Simulation summary

## tetragonal zirconia, Ru interstitial (Ru_i)
r²SCAN results
remark: this charge state isn't settled
ruthenium Bader net charge at a total defect charge of +6: 2.00 e
ruthenium Bader net charge at a total defect charge of +4: 1.55 e
ruthenium Bader net charge at a total defect charge of +3: 1.39 e
ruthenium Bader net charge at a total defect charge of +2: 1.08 e
ruthenium Bader net charge at a total defect charge of 0: 0.44 e

## bare Mo(110), reaction EtOH → OEt* + H* (by O-H scission; EtOH = ethanol), 1.12 nm² cell
rev-vdW-DF2//r2SCAN+rVV10 results
remark: not checked against measurements
reaction energy with the products still adsorbed, referenced to the separated reactants: -2.48 eV

## gas-phase dissociation IrCp(NH3) → Ir(NH3) + Cp
B2GP-PLYP-D3(BJ)//ωB97X-D3(BJ) results
remark: not checked against measurements; spin-contaminated
0 K bond dissociation energy: 3.73 eV

## amorphous InGaZnO4 (cooled at 3 K/ps), O atom (neighbours Ga at 1.88 Å (which has 4 O), Ga at 1.92 Å (3 O), Zn at 1.98 Å (4 O), Zn at 2.19 Å (4 O); 2.12 Å from the defect) at an O vacancy (charge 0; the missing O was bonded to 1 In, 1 Ga and 1 Zn; nearest metals Ga at 1.5 Å, Zn at 1.8 Å, In at 1.8 Å, In at 3.4 Å and Zn at 3.4 Å), 1 eV broadening, energy scale calibrated to ZnO's measured peak
r2SCAN with half a core hole results
remark: such values missed their lab check; a learned potential made the glass
O K-edge absorption onset at a cross section of 0.25 Mb: 532.07 eV
O K-edge XAS intensity-weighted average energy (IWAE, 528–548 eV): 538.87 eV
O K-edge XAS peak position (1st of 2 peaks): 537.6 eV
position of the 2nd of 2 oxygen K-edge absorption peaks: 539.9 eV

## Ru(EtCp)2 adsorbed on β-Si3N4(0001) with 6.0 NH2 and 6.0 NH per nm², coverage 0.67 per nm², intact
RPBE-D3//r2SCAN+rVV10 results
remark: not checked against measurements
E_ads (negative for stable adsorption): -0.80 eV

## initially bare Si(100), with buckled dimers (p(2×2)), then modified (added HF: 5.1 per nm²), recoil ejection of SiF2 from the surface, kick along the outward normal to the group SiF2 as a whole, which has 2 Si-Si bonds to the surface and whose Si lies 1.37 Å below the highest atom, 1.18 nm² cell at 0 K, one trajectory after a recoil of 5.607 eV
r2SCAN molecular dynamics results
atomic-sphere magnetic moment of the SiF2 group at t = 13.3 fs: 0.00 μB
atomic-sphere magnetic moment of the SiF2 group at t = 28.3 fs: 0.00 μB
atomic-sphere magnetic moment of the SiF2 group at t = 47.8 fs: 0.00 μB
atomic-sphere magnetic moment of the SiF2 group at t = 83.8 fs: 0.17 μB
atomic-sphere magnetic moment of the SiF2 group at t = 155.8 fs: 0.00 μB
atomic-sphere magnetic moment of the SiF2 group at t = 220.3 fs: 0.00 μB

## gallium nitride, vacancy–Sn defect pair (VGa–SnGa), net spin 3 μB at charge +1 and 2 μB at charge 0
HSE results
remark: the spin is unsure; such barriers missed their lab check, and real ones can be far lower
ΔE_b for e⁻ capture (Marcus), initial charge state +1: 1.31 eV
hole capture barrier from Marcus theory (initial charge state 0): 0.04 eV

## amorphous In-Ga-Zn oxide (In:Ga:Zn = 4:2:3), Zn atom (bonded to 4 O; 2.42 Å from the defect) at interstitial H (charge +1; as a hydroxyl; nearest metals Zn at 2.3 Å, Zn at 2.4 Å, In at 2.7 Å, In at 2.8 Å and Ga at 2.9 Å)
r²SCAN results
remark: not checked against measurements; a learned potential made the glass; the structure isn't a minimum in HSE06; includes a lasting rearrangement of the glass; without the cell's charged background, about 0.2 eV higher per unit of positive charge; with the core hole its sign may differ
initial-state ΔBE(Zn 1s) vs. the Zn mean in the defect-free film: -0.13 eV
initial-state Zn 1s core-level shift (CLS) from the same atom's binding energy in the pristine structure: -0.08 eV

## iridium, Pd–vacancy pair (VIr–PdIr), in the lowest form on its migration path
r²SCAN results
remark: the same calculation in PBEsol missed its lab check
lowest principal value of the force dipole tensor (positive when it dilates the crystal): -11.5 eV
median of the three elastic dipole tensor eigenvalues (positive when the crystal tends to expand): -11.3 eV
highest principal component of the elastic dipole tensor, P_max (positive for expansion of the host): -10.7 eV

## β-Ga2O3 in C2/m, N on O's site, threefold (two tetrahedral Ga neighbors) O site, charge +1, N relaxed off the site, no free-carrier scattering, 1e20 defects/cm³
HSE06 (partly with r2SCAN force constants) + T-matrix and Boltzmann transport results
remark: the same calculation in r2SCAN missed its lab check on dopants that give free carriers; the defect's scattering is probably a little low; the longest shear waves are probably too slow
average phonon-defect scattering rate at 1 THz: 0.16 ns⁻¹

## oxygen interstitial (O_i) in amorphous In-Ga oxide with In:Ga = 1:1, at a site where it rests at charge 0 as a peroxide ion, with O bonded to Ga at 1.92 Å, Ga at 2.08 Å, In at 2.56 Å, and O bonded to Ga at 2.07 Å, In at 2.12 Å
HISS results
remark: a learned potential made the glass; not checked against measurements, and a related check on crystals missed; a single hole may be bound too weakly; one site in one model
effective U of the defect: -0.40 eV

## the aqueous cleavage of the Si-N bond of Si(NH2)3-N(SiH3)2 (a cluster model of silicon nitride) by water (helped by H3PO4), 3 further explicit waters, etchant at 1 mol/L, associative path
ωB97M-V/C-PCM//B3LYP-D4 results
remark: this method missed its lab check
Gibbs energy of the fourth transition state relative to the separated reactants (Si-O forms and H transfer, 25 °C): 18.2 kJ/mol
ΔG_IM4 relative to the sum of the isolated reactants (adduct, T = 25 °C): -69.6 kJ/mol
G_rel (TS5, H transfer, 25 °C, zero at separated reactants): -21.5 kJ/mol
G_rel of the 5th intermediate (adduct, T = 25 °C, referenced to separated reactants): -21.4 kJ/mol
ΔG(isolated reactants → TS6) at 25 °C with the Si-N bond breaking in TS6: 10.4 kJ/mol
ΔG_PC relative to isolated reactants (T = 25 °C): -70.7 kJ/mol

## gaseous Ga(tBu)2, name: bis(tert-butyl)gallium
ωB97X-D3(BJ) results
center–ligand internuclear distance R(Ga–C): 2.046 Å
C-Ga-C bond angle: 121 °

## *CH3C(C)CHC + *O → *CH2C(C)CHC + *OH on Ru(0001)
harmonic transition-state theory on optB88-vdW//rev-vdW-DF2 results
remark: the same calculation in rev-vdW-DF2 missed its lab check on barriers
base-10 logarithm of the per-site forward rate constant in s⁻¹ at 200 °C and unit coverages: -2.3
base-10 logarithm of the per-site forward rate constant in s⁻¹ at 300 °C and unit coverages: 0.3
base-10 logarithm of the per-site forward rate constant in s⁻¹ at 400 °C and unit coverages: 2.1
log10 k_b (s⁻¹ per site, unit coverages) at 300 °C: 6.4

## LiGe in I4_1/a, r2SCAN structure
HSE results
remark: its Fermi surface is small, so slight doping could change this greatly
Fermi velocity averaged over the Fermi surface: 3.99 ×10⁵ m/s

## neutral Se atom interacting with a second neutral Se atom in vacuum, lowest electronic state found, relative to the separate atoms
scalar-relativistic CCSD(T) results
remark: not checked against measurements
interaction energy ΔE_int at 1.3 Å: 35.33 eV
interaction energy ΔE_int at 1.4 Å: 21.39 eV
interaction energy ΔE_int at 1.5 Å: 12.03 eV
interaction energy ΔE_int at 1.6 Å: 5.842 eV
interaction energy ΔE_int at 1.8 Å: -0.666 eV
interaction energy ΔE_int at 2 Å: -2.952 eV